Computed values

| Crystal | Symmetry | System | Theory | Result |
|---|---|---|---|---|
| CsLiTeBr6 | P312, #149 | - | r2SCAN-L | E_f -1.15 eV/atom |
| filled skutterudite BaPt4Ge12 | - | silver-for-platinum substitution, substituted fraction x = 1/8 | mBEEF | electronic DOS in a window of about ±0.4 eV centered on the Fermi energy 0.458 states/eV per atom |